Calculated properties

With r²SCAN+SOC, we obtain for electrons in Sr3Sc2Bi4 (C2/m) (remark: The undoped crystal's own electrons and holes change the coefficient by 10 μV/K or more up to 10¹⁹ per cm³ at 300 K, up to 10²⁰ at 600 K and up to 10²¹ at 900 K, and the second set's often at heavier doping and lower temperature too. Those values, of which some even have their sign reversed, hang on the gap, and on giving electrons and holes the same relaxation time. r2SCAN usually makes a gap too narrow. HSE06 gives these bands a gap of 0.49 eV) a Seebeck coefficient S at room temperature and doping concentration 1e+18 cm⁻³ of -67 uV/K, a Seebeck coefficient S at room temperature and doping concentration 1e+19 cm⁻³ of -441 uV/K, a Seebeck coefficient S at room temperature and doping concentration 1e+20 cm⁻³ of -271 uV/K and a Seebeck coefficient S at room temperature and doping concentration 1e+21 cm⁻³ of -93 uV/K.
Calculations on electron carriers in Ga7S10 (R32) with r²SCAN+SOC yield a Seebeck coefficient S at room temperature and doping concentration 1e+18 cm⁻³ of -596 uV/K, a Seebeck coefficient S at room temperature and doping concentration 1e+19 cm⁻³ of -399 uV/K, a Seebeck coefficient S at room temperature and doping concentration 1e+20 cm⁻³ of -210 uV/K and a Seebeck coefficient S at room temperature and doping concentration 1e+21 cm⁻³ of -51 uV/K.
With r²SCAN+SOC, we obtain for electron carriers in In6S7 (P2_1/m) (remark: The undoped crystal's own electrons and holes change the coefficient by 10 μV/K or more up to 10¹⁸ per cm³ at 600 K and up to 10¹⁹ at 900 K, and the second set's often at heavier doping and lower temperature too. Those values hang on the gap, and on giving electrons and holes the same relaxation time. r2SCAN usually makes a gap too narrow. HSE06 gives these bands a gap of 0.81 eV) a Seebeck coefficient S at room temperature and doping concentration 1e+18 cm⁻³ of -408 uV/K, a Seebeck coefficient S at room temperature and doping concentration 1e+19 cm⁻³ of -223 uV/K, a Seebeck coefficient S at room temperature and doping concentration 1e+20 cm⁻³ of -107 uV/K and a Seebeck coefficient S at room temperature and doping concentration 1e+21 cm⁻³ of -30 uV/K.
With HSE06+SOC, we obtain for holes in KSb(PO4)2 (R-3) a Seebeck coefficient S at room temperature and doping concentration 1e+18 cm⁻³ of 721 uV/K, a Seebeck coefficient S at room temperature and doping concentration 1e+19 cm⁻³ of 523 uV/K, a Seebeck coefficient S at room temperature and doping concentration 1e+20 cm⁻³ of 328 uV/K and a Seebeck coefficient S at room temperature and doping concentration 1e+21 cm⁻³ of 153 uV/K.
Calculations on free holes in CaMg3O4 (Cmmm) with HSE06+SOC yield a Seebeck coefficient S at room temperature and doping concentration 1e+18 cm⁻³ of 588 uV/K, a Seebeck coefficient S at room temperature and doping concentration 1e+19 cm⁻³ of 392 uV/K, a Seebeck coefficient S at room temperature and doping concentration 1e+20 cm⁻³ of 215 uV/K and a Seebeck coefficient S at room temperature and doping concentration 1e+21 cm⁻³ of 104 uV/K.
Calculations on free holes in Th3P4-type Th3Sb4 with r²SCAN+SOC (remark: The undoped crystal's own electrons and holes change the coefficient by 10 μV/K or more up to 10¹⁹ per cm³ at 300 K, up to 10²⁰ at 600 K and up to 10²⁰ at 900 K, and the second set's often at heavier doping and lower temperature too. Those values hang on the gap, and on giving electrons and holes the same relaxation time. r2SCAN usually makes a gap too narrow. HSE06 gives these bands a gap of 0.07 eV) yield a Seebeck coefficient S at room temperature and doping concentration 1e+18 cm⁻³ of 61 uV/K, a Seebeck coefficient S at room temperature and doping concentration 1e+19 cm⁻³ of 273 uV/K, a Seebeck coefficient S at room temperature and doping concentration 1e+20 cm⁻³ of 167 uV/K and a Seebeck coefficient S at room temperature and doping concentration 1e+21 cm⁻³ of 53 uV/K.
Calculations on electron carriers in BaSi7P10 (P1) with HSE06+SOC yield a Seebeck coefficient S at room temperature and doping concentration 1e+18 cm⁻³ of -411 uV/K, a Seebeck coefficient S at room temperature and doping concentration 1e+19 cm⁻³ of -226 uV/K, a Seebeck coefficient S at room temperature and doping concentration 1e+20 cm⁻³ of -108 uV/K and a Seebeck coefficient S at room temperature and doping concentration 1e+21 cm⁻³ of -34 uV/K.
Calculations on electron carriers in Mg2SiO4 (Fd-3m) with r²SCAN+SOC yield a Seebeck coefficient S at room temperature and doping concentration 1e+18 cm⁻³ of -377 uV/K, a Seebeck coefficient S at room temperature and doping concentration 1e+19 cm⁻³ of -189 uV/K and a Seebeck coefficient S at room temperature and doping concentration 1e+20 cm⁻³ of -56 uV/K.
With r²SCAN+SOC, we obtain for electron carriers in Y3MgAlS7 (P6_3) a Seebeck coefficient S at room temperature and doping concentration 1e+18 cm⁻³ of -647 uV/K, a Seebeck coefficient S at room temperature and doping concentration 1e+19 cm⁻³ of -449 uV/K, a Seebeck coefficient S at room temperature and doping concentration 1e+20 cm⁻³ of -255 uV/K and a Seebeck coefficient S at room temperature and doping concentration 1e+21 cm⁻³ of -77 uV/K.
With r²SCAN+SOC, we obtain for free holes in KMgBi (P4/nmm) (remark: The undoped crystal's own electrons and holes change the coefficient by 10 μV/K or more up to 10¹⁸ per cm³ at 600 K and up to 10¹⁹ at 900 K, and the second set's often at heavier doping and lower temperature too. Those values, of which some even have their sign reversed, hang on the gap, and on giving electrons and holes the same relaxation time. r2SCAN usually makes a gap too narrow. HSE06 gives these bands a gap of 0.46 eV) a Seebeck coefficient S at room temperature and doping concentration 1e+18 cm⁻³ of 450 uV/K, a Seebeck coefficient S at room temperature and doping concentration 1e+19 cm⁻³ of 252 uV/K, a Seebeck coefficient S at room temperature and doping concentration 1e+20 cm⁻³ of 71 uV/K and a Seebeck coefficient S at room temperature and doping concentration 1e+21 cm⁻³ of 32 uV/K.
With HSE06+SOC, we obtain for electron carriers in BaMg(CO3)2 (R-3m) a Seebeck coefficient S at room temperature and doping concentration 1e+18 cm⁻³ of -492 uV/K, a Seebeck coefficient S at room temperature and doping concentration 1e+19 cm⁻³ of -298 uV/K, a Seebeck coefficient S at room temperature and doping concentration 1e+20 cm⁻³ of -137 uV/K and a Seebeck coefficient S at room temperature and doping concentration 1e+21 cm⁻³ of -43 uV/K.
With HSE06+SOC, we obtain for electron carriers in Ba2SrCaTe4 (P2/m) a Seebeck coefficient S at room temperature and doping concentration 1e+18 cm⁻³ of -476 uV/K, a Seebeck coefficient S at room temperature and doping concentration 1e+19 cm⁻³ of -284 uV/K, a Seebeck coefficient S at room temperature and doping concentration 1e+20 cm⁻³ of -116 uV/K and a Seebeck coefficient S at room temperature and doping concentration 1e+21 cm⁻³ of -30 uV/K.